DFT results

SO3 [P21/c], holes by HSE06 + spin-orbit coupling → Seebeck coefficient at 600 K (doping 1e+18 per cm³) 780 μV/K, Seebeck coefficient at 600 K (doping 1e+19 per cm³) 581 μV/K, Seebeck coefficient at 600 K (doping 1e+20 per cm³) 384 μV/K, Seebeck coefficient at 600 K (doping 1e+21 per cm³) 194 μV/K
Al2MoO6 [#136], conduction electrons by HSE06 + spin-orbit coupling → Seebeck coefficient at 600 K (doping 1e+18 per cm³) -610 μV/K, Seebeck coefficient at 600 K (doping 1e+19 per cm³) -413 μV/K, Seebeck coefficient at 600 K (doping 1e+20 per cm³) -222 μV/K, Seebeck coefficient at 600 K (doping 1e+21 per cm³) -80 μV/K
CuZnGaSe3 [#8], hole carriers by r²SCAN + spin-orbit coupling (remark: The undoped crystal's own electrons and holes change the coefficient by 10 μV/K or more up to 10¹⁸ per cm³ at 600 K and up to 10¹⁹ at 900 K, and the second set's often at heavier doping and lower temperature too. Those values, of which some even have their sign reversed, hang on the gap, and on giving electrons and holes the same relaxation time. r2SCAN usually makes a gap too narrow. HSE06 gives these bands a gap of 1.17 eV) → Seebeck coefficient at 600 K (doping 1e+18 per cm³) 238 μV/K, Seebeck coefficient at 600 K (doping 1e+19 per cm³) 420 μV/K, Seebeck coefficient at 600 K (doping 1e+20 per cm³) 232 μV/K, Seebeck coefficient at 600 K (doping 1e+21 per cm³) 65 μV/K
1T-HfTe2, hole carriers by HSE06 + spin-orbit coupling → Seebeck coefficient at 600 K (doping 1e+18 per cm³) -36 μV/K, Seebeck coefficient at 600 K (doping 1e+19 per cm³) -35 μV/K, Seebeck coefficient at 600 K (doping 1e+20 per cm³) -24 μV/K, Seebeck coefficient at 600 K (doping 1e+21 per cm³) 26 μV/K
LiHoGe [#189], conduction electrons by r²SCAN + spin-orbit coupling (remark: The undoped crystal's own electrons and holes change the coefficient by 10 μV/K or more up to 10²⁰ per cm³ at 300 K, up to 10²⁰ at 600 K and up to 10²⁰ at 900 K, and the second set's often at heavier doping and lower temperature too. Those values hang on the overlap, and on giving electrons and holes the same relaxation time. r2SCAN can close a real gap. In the DFT code and without spin-orbit coupling, HSE06 gives these bands no gap) → Seebeck coefficient at 600 K (doping 1e+18 per cm³) -33 μV/K, Seebeck coefficient at 600 K (doping 1e+19 per cm³) -36 μV/K, Seebeck coefficient at 600 K (doping 1e+20 per cm³) -57 μV/K, Seebeck coefficient at 600 K (doping 1e+21 per cm³) -27 μV/K
AgRhF4 [#14], conduction electrons by HSE06 + spin-orbit coupling → Seebeck coefficient at 600 K (doping 1e+18 per cm³) -725 μV/K, Seebeck coefficient at 600 K (doping 1e+19 per cm³) -526 μV/K, Seebeck coefficient at 600 K (doping 1e+20 per cm³) -328 μV/K, Seebeck coefficient at 600 K (doping 1e+21 per cm³) -138 μV/K
La3MoN5 [#140], hole carriers by HSE06 + spin-orbit coupling → Seebeck coefficient at 600 K (doping 1e+18 per cm³) 740 μV/K, Seebeck coefficient at 600 K (doping 1e+19 per cm³) 542 μV/K, Seebeck coefficient at 600 K (doping 1e+20 per cm³) 344 μV/K, Seebeck coefficient at 600 K (doping 1e+21 per cm³) 153 μV/K
ε-Bi2O3, hole carriers by HSE06 + spin-orbit coupling → Seebeck coefficient at 600 K (doping 1e+18 per cm³) 651 μV/K, Seebeck coefficient at 600 K (doping 1e+19 per cm³) 454 μV/K, Seebeck coefficient at 600 K (doping 1e+20 per cm³) 265 μV/K, Seebeck coefficient at 600 K (doping 1e+21 per cm³) 126 μV/K